First-principles data

transition-state theory on r2SCAN+rVV10 predicts that the reaction O-[C8H11O2Si]* + MoCl5 → O-MoCl4* + [C8H11O2Si]Cl at a full inhibitor layer of trimethoxy(phenyl)silane (bound by SiPh(OMe)3 + H* → SiC8H11O2* + CH4O; 2.1 per nm²), less one molecule per cell, on non-crystalline SiO2 with 4.1 surface OH groups per square nanometer (1.45 nm² cell, gas at 10 Pa) (remark: not checked against measurements; one patch of a glass that a learned potential made; the reference layer relaxed to a lower form; the slab has a lower form; with estimated vibrations) has a log10 of the net turnover frequency in s⁻¹ at 250 °C, neglecting competing reactions of -13.5, a log10 of the net turnover frequency in s⁻¹ at 400 °C, neglecting competing reactions of -10.7 and a log10 of the net turnover frequency in s⁻¹ at 550 °C, neglecting competing reactions of -8.8.